trigonal HgP4 (0001) surface (#164) by r2SCAN+D4 => E_surf 0.13 J m⁻²
tetragonal Mg2ZrIn3 (#123) by r2SCAN meta-GGA => formation energy from the elements -0.20 eV/atom
Li2HgSnSe4 (I-42m) by G₀W₀@r2SCAN, with spin-orbit coupling where it matters, averaged at 300 K, over all directions => average effective mass of holes in one-shot GW 0.943 m₀
orthorhombic LaInS3 (#62) by r2SCAN meta-GGA => magnetization M 0.00 μB per atom
rhombohedral MgB (#166) by r2SCAN+rVV10 => formation energy from the elements -0.13 eV/atom
cubic Li3VS4 (#215) by r2SCAN meta-GGA => compression modulus 13 GPa
monoclinic SrMo2O4(AsO4)2 (#14) by DD-RSH-CAM with spin-orbit coupling => calculated band-gap energy 6.16 eV
tetragonal NaInTe2 (#140) by r2SCAN meta-GGA => electronic dielectric permittivity εel (r2SCAN meta-GGA) 8.19
Ca2Bi2O2Se3 (C2/m) by the Bethe-Salpeter equation for an X-ray absorption spectrum (on r2SCAN's bands) => BSE absorption cross-section at the first O K-edge peak 1.79 Mb
tetragonal Mn2Ni5Ge (#123) by r2SCAN, from the optical spectrum => intraband plasma frequency 4.80 eV
monoclinic Y4SeS5 (#12) by r2SCAN, harmonic => min ω_opt(Γ) (r2SCAN, < 0 if imaginary) 67 cm^-1, largest vibrational wavenumber at the Brillouin-zone centre (r2SCAN, LO shift omitted) 330 cm^-1, lowest wavenumber of the cell-doubling phonons calculated with r2SCAN (negative if imaginary) 16 cm^-1, frequency of the most unstable phonon mode from r2SCAN (negative, or 0 if all modes are stable) 0 cm^-1, highest phonon frequency calculated with r2SCAN 375 cm^-1, r²SCAN mean phonon frequency 183 cm^-1
cubic Ca6PbO8 (#225) by r2SCAN meta-GGA => compression modulus 102 GPa
tetragonal ZnSiSb2 (101) surface (#122) by r2SCAN+rVV10 => E_surf 0.71 J m⁻²
hexagonal Er3Ni2Ga4 (#174) by anisotropic Eliashberg theory in PBEsol => superconducting critical temperature Tc (anisotropic Migdal–Eliashberg) 0.3 K
rhombohedral ScHfN2 (#166) by Ziman's formula (on r2SCAN's electron-phonon coupling, with PBEsol's spin-orbit correction) => phonon-limited TCR at 300 K (r2SCAN, including any SOC correction) 0.476 % per K
monoclinic CaMg3Si4O12 (#5) by HSE06 hybrid DFT => calculated Eg (direct) 6.70 eV, mass density 3.17 g/cm3, ΔE vs. competing phases 16 meV per atom